With r²SCAN+rVV10, we obtain for orthorhombic BeSiN₂ a density of 3.25 g/cm³, an energy above competing phases of -152 meV/atom and a cohesive energy of 6.02 eV/atom. As measured, BeSiN2 (Pna21) has a density of 3.24 g/cm³ (298 K, X-ray).
Calculations on intermetallic Hf₂Ni (space group I4/mcm, tetragonal) with PBEsol yield a density of 13.33 g/cm³, an energy above competing phases of -5 meV/atom and a states at Fermi level of 0.94 per eV per atom.
Calculations on C(110) [Fd3̄m] covered by SrF₂(110) [Fm3̄m], fit 2 with r²SCAN+rVV10 yield a shortest distance across of 2.98 Å.
With r2SCAN, we obtain for CsRb2LuNb2O8 (space group P-3m1) a bulk modulus of 47 GPa.
With r²SCAN+rVV10, we obtain for protactinium telluride (PaTe) (space group Pm3̄m, cubic) (remark: the magnetic order is undecided) a largest atomic moment of 1.26 μB, a magnetisation of 0.34 T, a size of the spin polarisation at Fermi level of 8 % and a lead of parallel spins over the best other order of 2 meV per magnetic atom.
With r2SCAN, we obtain for zirconium rhenium aluminum silicide (Zr₆Re₆AlSi₅) (space group P6̄2m, hexagonal) a shear modulus of 129 GPa and a Young's modulus of 322 GPa.
Calculations on ZnSnF₆(011̄2) [R3̄] covered by InF₃(011̄2) [R3̄c] with r²SCAN+rVV10 yield a work of separation of 1.25 J/m², a shortest distance across of 1.96 Å and an interface dipole of -1.65 eV.
Calculations on the Lu/CdSe(0001) metal-semiconductor junction with r2SCAN yield an interface energy of -2.78 J/m².
Calculations on Pnma Ca2Si(001) on Ibam Ba2ZnSb2(010) with r²SCAN+rVV10 with HSE06 band edges yield a valence offset (film less substrate) of 0.334 eV and a conduction offset (film less substrate) of 0.395 eV.
Calculations on InP(100) [F4̄3m] covered by SrO(100) [Fm3̄m] with r²SCAN+rVV10 yield a work of separation of 0.826 J/m², a shortest distance across of 2.17 Å and an interface dipole of -2.26 eV.
Calculations on a film of Nb₂B₃(010) [Cmcm] on CdCl₂(0001) [R3̄m] with r²SCAN+rVV10 with HSE06 band edges (remark: this method failed a lab check: a barrier's change between two metals on one substrate) yield an electron barrier of 0.635 eV and a hole barrier of 4.23 eV.
With r²SCAN+rVV10, we obtain for CoSi₂(111) [Fm3̄m] covered by Ir(100) [Fm3̄m] a work of separation of 4.89 J/m², a shortest distance across of 2.27 Å and a contact potential of 0.495 eV.
With r²SCAN+rVV10, we obtain for P-6m2 WN(10-10) on I-42m Cu2HgSiTe4(001) (remark: this method failed a lab check: work of separation) a work of separation of 0.582 J/m².
Calculations on a film of Ir₂Si(010) [Pnma] on B(011̄2) [R3̄m] with r²SCAN+rVV10 with HSE06 band edges (remark: this method failed a lab check: a barrier's change between two metals on one substrate) yield an electron barrier of 1.63 eV and a hole barrier of 0.428 eV.
Calculations on CaO₂(001) [I4/mmm]/AuBr(001) [P4₂/ncm] with r²SCAN+rVV10 with HSE06 band edges yield a valence offset (film less substrate) of -0.887 eV and a conduction offset (film less substrate) of 1.72 eV.
Calculations on the (10-11) surface of ZrTi2W2AlC4 (space group P63/mmc) with r2SCAN yield a surface energy of 2.45 J/m².
Calculations on Pm-3m TbMg(110) on Fm-3m ZrN(100) with r²SCAN+rVV10 yield a work of separation of 2.28 J/m², a shortest distance across of 2.26 Å and a contact potential of 1.47 eV.
With r²SCAN+rVV10 with HSE06 band edges, we obtain for ZnTe(110) [F4̄3m]/ZnSnAs₂(110) [I4̄2d] a valence offset (film less substrate) of -0.271 eV and a conduction offset (film less substrate) of 1.12 eV.
Calculations on Cr(110) in contact with KTaO₃(110) with r²SCAN+rVV10 (remark: this method failed a lab check: a work of adhesion's change between two substrates) yield a contact angle of 112 degrees.
With r²SCAN+rVV10 with HSE06 band edges, we obtain for SrTiO₃(110) [Pm3̄m]/LaAlO₃(101̄4) [R3̄c] a valence offset (film less substrate) of 0.0499 eV and a conduction offset (film less substrate) of -1.86 eV. When the interface of SrTiO3 with LaAlO3 is measured, the valence band offset is 0.35 eV (SrTiO3's edge is the higher, LaAlO3 film grown by molecular beam epitaxy on SrTiO3, core-level photoemission).
With r2SCAN, we obtain for intermetallic W₄Mn₃Fe₅ (space group P6̄m2, hexagonal) a volume of 12.7 Å³ per atom.
Calculations on Y3Si5 on ZnSe(001) with r²SCAN with HSE06 band edges (remark: this method failed a lab check: a barrier's change between two contacts on one III–V crystal; this method failed a lab check: a barrier's change between two nitrides or other such compounds on Si or Ge) yield an electron barrier of 0.692 eV and a hole barrier of 1.60 eV.
Calculations on IrMn on amorphous SiO2 with r2SCAN (remark: a learned potential made the glass) yield an effective work function of 4.64 eV, a work function of the parted electrode of 4.86 eV and a unrelaxed work of separation of 0.851 J/m².
Calculations on I41/amd YPO4(100) on Fd-3m Si(111) with r²SCAN+rVV10 with HSE06 band edges yield a valence offset (film less substrate) of -4.40 eV and a conduction offset (film less substrate) of 2.35 eV.
With r²SCAN+rVV10, we obtain for ZnS(101̄0) [P6₃mc] [4H polytype] covered by WC(101̄1) [P6̄m2] (remark: this method failed a lab check: work of separation) a work of separation of 1.78 J/m².
Calculations on Ta2Ni2RuSi (space group Cmcm) with r2SCAN yield a calculated band gap of 0.00 eV.
Calculations on Pna21 BiInO3(100) on I-42d AgAlSe2(110) with r²SCAN+rVV10 yield a work of separation of 1.27 J/m², a shortest distance across of 1.75 Å and an interface dipole of -0.707 eV.
With r²SCAN+rVV10 with HSE06 band edges, we obtain for a PtTeS/HfSSe van der Waals heterostructure (remark: this method failed a lab check: barrier for holes) a hole barrier from the lower sheet into the upper of 0.245 eV.
Calculations on Rb₂Se(111) [Fm3̄m] covered by ZnGa₂O₄(111) [Fd3̄m] with r²SCAN+rVV10 yield a work of separation of 1.77 J/m², a shortest distance across of 2.29 Å and an interface dipole of 1.96 eV.
With PBEsol, we obtain for lithium gallium vanadium nitride (LiGa₂VN₄) (space group Pmn2₁, orthorhombic) a volume of 11.2 Å³ per atom.
Calculations on MgZr3N (space group Pm-3m) with BEEF-vdW yield a density of 5.57 g/cm³, an energy above competing phases of 31 meV/atom and a states at Fermi level of 0.49 per eV per atom.
Calculations on LiF(100) [Fm3̄m]/CsPbCl₃(100) [Pm3̄m] with r²SCAN+rVV10 with HSE06 band edges yield a valence offset (film less substrate) of -4.46 eV and a conduction offset (film less substrate) of 5.83 eV.